Computed values

Formula; System; Functional; Remark; Result
a free-standing (211) film of 4 cation layers cut from antipolar orthorhombic (Pbca) HfO2; indexed on a 10.0 × 5.2 × 5.0 Å cell, bare; one-shot HSE06 on r2SCAN+rVV10 orbitals and geometries; not checked against measurements; "surface energy (mean of both faces) 1.24 J/m²; energy relative to the bulk monoclinic (P21/c) phase 489.3 meV per cation; energy of the crystal that it was cut from relative to the bulk monoclinic (P21/c) phase 56.9 meV per cation"
isolated slab with 8 metal-atom layers built from bulk ferroelectric Pca21 ZrO2 in the (010) orientation; polar axis c, bare; LDA on r2SCAN+rVV10 geometries; not checked against measurements; "surface energy (mean of both faces) 1.93 J/m²; energy relative to the bulk monoclinic (P21/c) phase 443.5 meV per cation; energy of the crystal that it was cut from relative to the bulk monoclinic (P21/c) phase 40.1 meV per cation; magnitude of the difference between its faces' vacuum levels 0.00 eV"
a free-standing (100) film of 6 cation layers cut from antipolar orthorhombic (Pbca) Hf0.5Zr0.5O2; indexed on a 10.0 × 5.2 × 5.1 Å cell, Hf and Zr in alternate planes, at +3% biaxial strain, bare; one-shot HSE06 on r2SCAN+rVV10 orbitals and geometries; not checked against measurements; "surface energy (mean of both faces, relative to the equally strained crystal) 1.65 J/m²; energy relative to the bulk monoclinic (P21/c) phase without strain 620.1 meV per cation; energy of the equally strained crystal that it was cut from relative to the bulk monoclinic (P21/c) phase without strain 138.5 meV per cation"
unsupported (100) thin film of I41/amd anatase TiO2 with a thickness of 9 metal-atom layers; bare; LDA on r2SCAN+rVV10 geometries; not checked against measurements; "surface energy (mean of both faces) 0.93 J/m²; magnitude of the difference between its faces' vacuum levels 0.01 eV"